Computed values

HSE06+MBD (on r²SCAN+rVV10's structures) predicts that P2S3 (P21/c) (scheme: MBD, parts: layers) has a MBD-corrected HSE06 exfoliation energy E<sub>exf</sub> of 9.90 meV/Å². HSE06+MBD (on r²SCAN+rVV10's structures, with its gain from restacking) gives As1 B3 Se2 (R3m) (scheme: MBD, parts: layers) a MBD-corrected HSE06 exfoliation energy E<sub>exf</sub> of 16.2 meV/Å².